## Ga$_6$Ge$_2$BiAs$_3$ [Cm, no. 8]
DFT (r2SCAN) results
formation energy per atom: -0.1 eV atom⁻¹

## Cs$_2$Cu$_4$TiMoTe$_4$Se$_4$ [C2, no. 5]
DFT (r2SCAN) results
formation energy per atom: -0.7 eV atom⁻¹

## CaY2HfSe6 [C2/m], no spin
r2SCAN+rVV10 results
formation energy per atom: -2.0 eV atom⁻¹

## Zr$_{15}$Co$_{13}$Bi$_{15}$ [I$\bar{4}$m2, no. 119]
DFT (r2SCAN) results
formation energy per atom: -0.4 eV atom⁻¹

## Fe$_2$GaAlB$_2$ [Pmm2, no. 25]
DFT (r2SCAN) results
formation energy per atom: -0.1 eV atom⁻¹

## Li$_5$Rh$_3$In$_8$ [Pm$\bar{3}$m, no. 221]
DFT (r2SCAN) results
formation energy per atom: -0.4 eV atom⁻¹

## LiMg$_{26}$Se$_{26}$At [F$\bar{4}$3m, no. 216]
HSEsol results
formation energy per atom: -1.4 eV atom⁻¹

## Ni4SnSb12 [Im-3]
DFT (r2SCAN) results
formation energy per atom: -0.1 eV atom⁻¹

## Mg$_3$Zr$_4$N$_7$ [C2/m, no. 12]
DFT (r2SCAN) results
formation energy per atom: -1.7 eV atom⁻¹

## V$_6$RhAl [Pm$\bar{3}$, no. 200]
DFT (r2SCAN) results
formation energy per atom: -0.3 eV atom⁻¹

## PtMo$_{12}$S$_{24}$ [P3m1, no. 156]
HSE06+D3 results
formation energy per atom: -0.9 eV atom⁻¹

## Ba$_2$MoO$_5$ [Pnma, no. 62]
r2SCAN+U results
formation energy per atom: -2.8 eV atom⁻¹